DFT results

When Ba2 O6 Pb1 Tl1 (Fm-3m, No. 225) is calculated with DFT (PBEsol), the volume is 15.7 Å³ per atom.

We ran r²SCAN+rVV10 on Ag1 K1 O6 V2 (C2/c, No. 15) and found that its net moment is 0.00 μB per atom.

When Hg(IO3)2 (P-3) is calculated with HSE06 hybrid DFT, the calculated least direct gap is 3.77 eV.

When Cu2 Ge2 Li3 Na2 (P-3m1, No. 164) (wavelength: 633, thickness: 10) is calculated with PBE, from the optical spectrum, the plasma energy of the free electrons is 3.75 eV.

When hafnium oxide (P-3m1, No. 164) is calculated with r2SCAN meta-GGA, the calculated band gap is 5.14 eV. As measured, HfO2 (phase not stated) has a band gap of 6.0 eV (gate oxide).

When layered perovskite Sr2MoO4 (I4/mmm) is calculated with r²SCAN, from the optical spectrum, the plasma energy of the free electrons is 2.40 eV.

When Cd1 Na1 Sb1 (F-43m, No. 216) is calculated with r2SCAN meta-GGA, the energy of formation is -0.42 eV per atom.

When titanium tin carbide MAX phase is calculated with PBEsol, at 300 K with vibrations, the volume at 300 K with vibrations by PBEsol is 14.68 Å³ per atom.